Computed values

Task: estimate the PET-OMat-S (machine-learned potential) result for trigonal YSc₂Al₃N₆ [P-3m1].
Answer: G_VRH 134.3 GPa, Young's modulus (Voigt–Reuss–Hill average) 330.4 GPa, elastic stiffness constant C11 390.8 GPa, elastic stiffness constant C12 127.2 GPa, elastic stiffness constant C13 79.18 GPa and elastic stiffness constant C33 482.8 GPa